PBE+D4 gives ZnCdTe2(11-20) (space group P3m1, #156) (t_film = 4.4 Å) (remark: doubtful: it includes the strain energy of another functional's geometry) a surface energy of 0.32 J/m².
DFT-LDA gives zinc zirconate(11-20) (space group R3c, #161) (t_film = 10.6 Å) an electron affinity of 3.71 eV.